First-principles data

crystal  symmetry  measured  theory  result
YPuO4  P4/mmm, tetragonal  -  r²SCAN  density 8.80 g/cm³; energy above competing phases 39 meV/atom; cohesive energy 6.60 eV/atom
YCl  R-3m, rhombohedral  -  r2SCAN+rVV10  density 3.74 g/cm³; energy above competing phases 42 meV/atom; cohesive energy 4.64 eV/atom; states at Fermi level 0.60 per eV per atom
RbBaScGe2O7  P21/m, monoclinic  -  r²SCAN  density 4.81 g/cm³; energy above competing phases -19 meV/atom; cohesive energy 5.45 eV/atom
Mg4PtO6  C2/m  -  r²SCAN  density 5.73 g/cm³; energy above competing phases 49 meV/atom; cohesive energy 5.00 eV/atom
KSrYF6  P-6, hexagonal  -  r²SCAN  density 4.37 g/cm³; energy above competing phases 1 meV/atom; cohesive energy 5.43 eV/atom
Pb8Zn3F22  P1, triclinic  -  r²SCAN  density 7.80 g/cm³; energy above competing phases 5 meV/atom; cohesive energy 3.97 eV/atom
CsTi2Se4  R-3m, rhombohedral  -  GGA-PBE  density 4.46 g/cm³; energy above competing phases -26 meV/atom; cohesive energy 4.36 eV/atom; states at Fermi level 0.55 per eV per atom
SrTiF6  R-3m, rhombohedral  -  r²SCAN  density 4.01 g/cm³; energy above competing phases -72 meV/atom; cohesive energy 5.40 eV/atom
KHgSbS3  P21/c  -  r2SCAN+rVV10  density 4.68 g/cm³; energy above competing phases 43 meV/atom; cohesive energy 2.90 eV/atom
CsFe(CN)3  Fm-3m, cubic  -  r2SCAN+rVV10  density 3.26 g/cm³; cohesive energy 5.59 eV/atom
CdCrO4  Cmcm, orthorhombic  density 4.5 g/cm³ (orthorhombic, 298 K)  r2SCAN+rVV10  density 4.52 g/cm³; energy above competing phases -96 meV/atom; cohesive energy 4.48 eV/atom
IrB2  Pmmn  -  r2SCAN+rVV10  density 12.50 g/cm³; cohesive energy 6.84 eV/atom; states at Fermi level 0.26 per eV per atom